Simulation summary

With BEEF-vdW on rescaled rev-vdW-DF2 geometries, we obtain for a layer of atomic F on the Si-terminated tetragonal WSi2(112) surface (9.7 F atoms/nm²) (remark: the same calculation in rev-vdW-DF2 missed its lab check on pure metals; metastable, as a structure with another adatom moved lies lower) a layer adsorption energy per F atom, referenced to HF(g) minus ½ H2(g), exothermic negative of -1.25 eV.
Calculations on an atomic F overlayer on CoSi2(110) with mixed Co/Si termination (4.9 F atoms/nm²) with RPBE on rescaled rev-vdW-DF2 geometries (remark: the same calculation in rev-vdW-DF2 missed its lab check on pure metals) yield a layer adsorption energy per F atom, referenced to HF(g) minus ½ H2(g), exothermic negative of -0.86 eV.